* reaction Ru(PhEt)(chd)* + O* → Ru(PhEt)* + cyclo[CH(O)CH2CH2CHCHCH]* on Ru(10-15), PhEt: ethylbenzene, chd: 1,3-cyclohexadiene: harmonic transition-state theory on r2SCAN+rVV10//rev-vdW-DF2 (remark: the same calculation in rev-vdW-DF2 missed its lab check on barriers; a bond is so stretched that an adsorbate may be little more than its pieces; the barrier may be far too high, as the path may not begin at the reactant's lowest pose; the path may not begin at the reactant's pose; DFT didn't follow the whole path) log10 of the forward rate coefficient in s⁻¹ per surface site at 200 °C, for unit coverages of the reactants -24.6, log10 of the forward rate coefficient in s⁻¹ per surface site at 300 °C, for unit coverages of the reactants -18.1, log10 of the forward rate coefficient in s⁻¹ per surface site at 400 °C, for unit coverages of the reactants -13.5